Calculated properties

compound, space group, system, functional, remark, result
InGaZnO4, P2/m, "Si on Ga's site next to a vacancy of In, with its cations ordered, on the In site with 6 O neighbours at a mean 2.19 Å, net spin 1 μB at charge -1 and 0 μB at charge -2", HISS, such values missed their lab check, luminescence band width at 0 K for capture of an electron by the defect with charge -1 0.53 eV
β-Ga2O3:Ta (C2/m) with [Ta] = 1.6×10²¹ cm⁻³ (4.17% of the Ga sites), -, "neutral dopant in a periodic supercell, site coordinated by 6 O, undoped r2SCAN lattice parameters, Cs site symmetry, without SOC", LAK on r²SCAN geometries, not checked against measurements, doping-induced conduction band edge shift ΔEc for the lowest split level (majority spin) -0.093 eV; fraction of the majority-spin conduction-band-edge spectral weight in the lowest of its split levels 56 %; shift ΔE of the second-lowest CBM-derived majority-spin level upon doping 0.178 eV; spectral weight of the second-lowest CBM-derived level (majority spin) 42 %
SiH3(NMe2) adsorbed on graphite(0001), -, "adsorbed as the whole molecule, 0.77 per square nanometre", r²SCAN+rVV10, -, "substrate deformation energy E_def,sub 0.00 eV; E_def(adsorbate) 0.00 eV; interaction energy of adsorbate and substrate frozen in their adsorbed geometries -0.51 eV; non-local dispersion part of the adsorption energy -0.35 eV"
substitutional Sb on a threefold-coordinated C site with three Si neighbors near the 4H-SiC/SiO2 interface (polar faces), -, "at a depth of 1.0 Å in 4H-SiC, measured from interface 2 between its C face (000-1) and SiO2", hybrid DFT (HSE06), one site in one model; its depth differs with its charge, "total spin moment in charge state +1 1 Bohr magnetons; d_min of the Sb atom (bond to Si, q = +1) 2.469 Å; partial charge of the antimony atom from intrinsic atomic orbitals, charge state +1 0.25 e; largest atomic Hirshfeld spin population, on Sb, charge state +1 0.30 Bohr magnetons"
"reactant-side complex (gas-phase protolysis, RuCl2(CO)3 + HI → RuClI(CO)3 + HCl)", -, S = 0, r²SCAN-D4//ωB97X-D3(BJ), not checked against measurements, enthalpy relative to the separated reactants at 298 K -53.4 kJ/mol
amorphous InGaZnO_x (In/Ga/Zn molar ratio 5/1/6), -, "In atom (bonded to 5 O; 2.74 Å from the defect) at an O vacancy holding two H (charge 0; as one H on metal and a hydroxyl; the missing O was bonded to 2 In and 1 Ga; nearest metals Ga at 1.9 Å, In at 2.3 Å, In at 2.5 Å, Zn at 3.2 Å and Zn at 3.8 Å)", DFT (r2SCAN), "such values missed their lab check, which had only other elements; a learned potential made the glass; it may ionize in a larger cell", ¹¹⁵In quadrupolar coupling constant C_Q 185 MHz; η (EFG) 0.74
MgZnO2, Pmc21, "Au on Zn's site, an ordered alloy", G₀W₀@r²SCAN + r²SCAN relaxation energies, "spin-orbit coupling matters here, and is left out; less sure for a partly filled d or f shell; the host's gap may be too narrow; not converged with the cell's size; not checked against measurements", (0/-1) level relative to the valence band maximum 2.46 eV
Ni_5 cluster on the clean TiC(100) surface, -, unreacted with the surface, RPBE, the same calculation in r2SCAN+rVV10 missed its lab check, flat-lying to heaped or upright conversion energy -0.40 eV
gallium phosphide, -, "vanadium incorporated on the Ga sublattice, overall spin moment 2 μB when the defect charge is 0, 3 μB when it is -1", DFT (r2SCAN), such energies were too low in their lab check, vertical emission energy for radiative capture of an electron by the defect in charge state 0 0.24 eV; Franck-Condon photoionization energy for electron release from charge -1 0.58 eV; vertical emission energy for radiative hole capture at charge state -1 1.27 eV; vertical optical transition energy for hole ionization at q = 0 1.61 eV
"wurtzite GaN alloyed with Zn and Zr at 16.7% and 16.7% of the cation sites, respectively", -, "(0001)-oriented film at 0% biaxial strain, single Ga32Zn8Zr8N48 special quasirandom structure, lowest unconstrained polarization-switching path found for 48 formula units", r²SCAN+rVV10, not checked against measurements, "transition-state energy for polarization switching, relative to the initial polar state 88.1 meV per formula unit"
clean Pd(111), -, "surface Pd atom (bonded to H and 9 Pd, and to Si of the adsorbate; 0.1 Å above the adsorbate-free surface's top heavy atom) beside reacted SiH2I2 (split into SiH (on Pd), H (on Pd) and 2 × I (on Pd)), θ = 0.95 nm⁻²", RPBE ΔSCF on r²SCAN+rVV10 geometries, "its lab check passed, but had no case like this; other products may be lower", BE(Pd 3d5/2) relative to the Fermi edge with single-line experimental calibration 335.98 eV; XPS chemical shift of Pd 3d5/2 from the substrate component 0.90 eV
TiSi2, Fddd, "free-standing 1.24 nm thick (111) film, with a the shortest axis and c the longest, 20 atomic layers, both faces Si-terminated and cut 0.28 Å above the next Si layer, with 4.4 O atoms/nm² adsorbed in an ordered layer on the top face", DFT (r2SCAN), partly reconstructed from the ideal cut, density of states at the Fermi energy per conductor atom 0.432 states/(eV atom)